Calculated properties

Within PET-OMAD-S (machine-learned potential), V substituting for Ta in TaNbCr4 (space group F-43m) (1 in 4) is found to have a substitution energy of 0.46 eV.

Mg_Al in GaAlInP3 (space group P3m1) (1 out of 4) was studied in PBE+D3(BJ) (remark: doubtful: it includes the strain energy of another functional's geometry), where its substitution energy equals 0.90 eV.

Fe_Ga in In3GaP4 (space group Amm2) (1 out of 4) was studied in r²SCAN (remark: doubtful: it includes the strain energy of another functional's geometry), where its substitution energy equals 1.60 eV.

Within GGA-PBE, Ge_Ga (site 2 of 5) in InGa5As6 (space group P3m1) (1 out of 20) (remark: doubtful: it includes the strain energy of another functional's geometry) is found to have a substitution energy of 0.92 eV.

Within r2SCAN+rVV10, P_N (site 1 of 2) in Hf4CN3 (space group R-3m) (1 out of 12) (remark: doubtful: it includes the strain energy of another functional's geometry) is found to have a substitution energy of 3.55 eV.

Within PW91, Hf substituting for Nb in TiNbRu4Al2 (space group R-3m) (1 in 4) (remark: doubtful: it includes the strain energy of another functional's geometry) is found to have a substitution energy of -0.18 eV.

Al_Hg in defect chalcopyrite HgIn2Se4 (1 out of 5) was studied in GGA-PBEsol, where its substitution energy equals -0.65 eV.

Sb_Hf in Hf2Sn2S7Te (space group Cm) (1 out of 4) was studied in r²SCAN, where its substitution energy equals 4.42 eV.

Within PET-OMat-S (machine-learned potential), Al_Si in Ge3Si3N8 (space group P31c) (1 out of 6) is found to have a substitution energy of 0.81 eV.

Sb substituting for Se in MoReS3Se (space group P3m1) (under -3% of biaxial strain in the (0001) plane, 1 in 4) was studied in PET-MAD-S 1.6 (machine-learned potential) (remark: doubtful: it includes the strain energy of another functional's geometry), where its substitution energy equals 0.86 eV.

Ga_Zn in PdZnAl4 (space group I422) (1 out of 4) was studied in GGA-PBE, where its substitution energy equals 0.10 eV.

Ta_W in WMoO6 (space group P4cc) (1 out of 4) was studied in LAK (remark: doubtful: it includes the strain energy of another functional's geometry), where its substitution energy equals -0.53 eV.